{"compound": "NbNaO₃", "space_group": "Pc", "method": "DD-r2SCANH with spin-orbit coupling", "computed bandgap [eV]": 4.79, "experimental value": "NbNaO3 (perovskite, Pbcm): band gap 3.3 eV"}
{"compound": "ordered Sr₀.₇₅Ca₀.₂₅O", "space_group": "Pm3̄m", "method": "r2SCAN", "theoretical density [g/cm3]": 4.64, "energy relative to competing phases [meV atom⁻¹]": 37, "cohesive energy per atom [eV/atom]": 5.35}
{"compound": "Cu₃GeS₄ (3 3 1) surface", "space_group": "P4̄3m", "method": "r2SCAN+rVV10", "specific surface energy [J m⁻²]": 0.76}
{"compound": "MoNOF7", "space_group": "P-1", "method": "r2SCAN+rVV10", "formation energy [eV/atom]": -2.07}